Sr on Hf's site next to interstitial Cu in monoclinic HfO2 (space group P21/c) (charge 0, spin 1/2, about C1 symmetry, nucleus: O with 1 Cu at 1.93 Å and 3 Hf at 2.12 to 2.21 Å, 1.93 Å from the atom with the most spin) was studied in PBEsol on HSE06 geometries, where its ¹⁷O isotropic hyperfine coupling constant equals -34.8 MHz, its electron–nuclear dipolar coupling constant T for ¹⁷O (A∥ = A_iso + 2T) equals -18.8 MHz and its net unpaired spin inside the atomic Voronoi polyhedron equals 0.113 electrons.
An indium-for-gallium substitution paired with a lithium-for-gallium substitution in monoclinic gallia (charge -1, spin 1/2, on the Ga site with 4 O at a mean 1.84 Å and the Ga site with 6 O at a mean 2.00 Å, about C1 symmetry, nucleus: O with 3 Ga at 1.85 to 1.95 Å, 2.76 Å from the atom with the most spin) was studied in DD-PBE0 on HSE06 geometries, where its ¹⁷O isotropic hyperfine coupling constant equals -3.24 MHz, its electron–nuclear dipolar coupling constant T for ¹⁷O (A∥ = A_iso + 2T) equals -3.62 MHz, its e²qQ/h for ¹⁷O equals 7.07 MHz and its net unpaired spin inside the atomic Voronoi polyhedron equals 0.017 electrons.
Ga on Hf's site next to W on Hf's site in HfZrO4 (space group Pc) (polar orthorhombic phase, Hf and Zr in alternate (001) planes, charge -1, spin 1, about C1 symmetry, nucleus: O with 1 W at 2.05 Å, 1 Hf at 2.11 Å and 1 Zr at 2.15 Å, 2.05 Å from the atom with the most spin) was studied in DD-PBE0 on HSE06 geometries, where its ¹⁷O isotropic hyperfine coupling constant equals 2.45 MHz, its electron–nuclear dipolar coupling constant T for ¹⁷O (A∥ = A_iso + 2T) equals 2.29 MHz, its e²qQ/h for ¹⁷O equals 2.63 MHz and its net unpaired spin inside the atomic Voronoi polyhedron equals 0.079 electrons.
A chlorine-for-oxygen substitution paired with a nitrogen-for-oxygen substitution in alpha-aluminium oxide (space group R-3c) (charge +1, spin 1/2, about C1 symmetry, nucleus: O with 4 Al at 1.86 to 1.98 Å, 2.71 Å from the atom with the most spin) was studied in HSE06, where its ¹⁷O isotropic hyperfine coupling constant equals -3.21 MHz, its electron–nuclear dipolar coupling constant T for ¹⁷O (A∥ = A_iso + 2T) equals -2.80 MHz, its e²qQ/h for ¹⁷O equals 2.36 MHz, its asymmetry of the EFG tensor equals 0.48, its net unpaired spin inside the atomic Voronoi polyhedron equals 0.014 electrons and its integrated p spin density inside the atomic PAW sphere equals 0.012 electrons.
A platinum-for-zirconium substitution in monoclinic zirconium oxide (space group P21/c) (charge +1, spin 1/2, about C1 symmetry, nucleus: O with 1 Pt at 1.96 Å and 2 Zr at 2.06 to 2.18 Å, 2.71 Å from the atom with the most spin) was studied in PBEsol on HSE06 geometries, where its ¹⁷O isotropic hyperfine coupling constant equals -3.04 MHz, its electron–nuclear dipolar coupling constant T for ¹⁷O (A∥ = A_iso + 2T) equals -8.59 MHz, its e²qQ/h for ¹⁷O equals -7.02 MHz and its net unpaired spin inside the atomic Voronoi polyhedron equals 0.056 electrons.